Computed values

| Compound | Space group | Case | Theory | Remark | Isotropic ¹⁹⁷Au hyperfine coupling a [MHz] | Axial ¹⁹⁷Au hyperfine coupling b (A∥ = a + 2b) [MHz] |
|---|---|---|---|---|---|---|
| 3C-silicon carbide | - | Au dopant on a Si site (Au_{Si}), 3C polytype, charge +1, spin 1, about C1 symmetry, nucleus: Au with 4 C at 2.10 to 2.12 Å, part of the defect, 2.12 Å from the atom with the most spin | r²SCAN on HSE06 geometries | transition-metal guests' couplings missed their lab check; the ground state is unsure; the orbital term is left out, and may be large | -71.8 | -9.86 |
| diamond (carbon) | - | substitutional Au dopant (Au_{C}), charge +1, spin 1, about C3v symmetry, nucleus: Au with 7 C at 1.90 to 2.52 Å, part of the defect and with the most spin | PBEsol on HSE06 geometries | transition-metal guests' couplings missed their lab check; the orbital term is left out, and may be large | -33.7 | -20.2 |
| rutile stannic oxide | - | Au dopant on a Sn site (Au_{Sn}), charge -1, spin 1, about D2h symmetry, nucleus: Au with 6 O at 2.13 to 2.16 Å, part of the defect and with the most spin | r²SCAN on HSE06 geometries | transition-metal guests' couplings missed their lab check; the ground state is unsure; the orbital term is left out, and may be large | -123 | -1.96 |
| diamond cubic silicon | - | Se–Au defect pair (Se_{Si}–Au_{Si}), charge 0, spin 1/2, about Cs symmetry, nucleus: Au with 3 Si at 2.35 to 2.37 Å and 1 Se at 2.76 Å, part of the defect and with the most spin | PBEsol on HSE06 geometries | transition-metal guests' couplings missed their lab check; not a gapped ground state in this method; sensitive to the k-mesh; the orbital term is left out, and may be large | -12.9 | 14.3 |
| MgO | Fm-3m | Au on Mg's site, charge +2, spin 1/2, about D4h symmetry, nucleus: Au with 6 O at 2.02 to 2.21 Å, part of the defect and with the most spin | HSE06 | transition-metal guests' couplings missed their lab check; the orbital term is left out, and may be large | -73.2 | 17.3 |